Computed values

Compound	Space group	Case	Method	Remark	Mean density of states in a window of roughly ±0.4 eV centred on EF [states/eV per atom]
Sc4HfTiIn6	I4/mmm	biaxially strained by +2.25% in the (001) plane, cell otherwise fixed	DFT (PBEsol)	doubtful: two programs disagree under PBEsol	0.807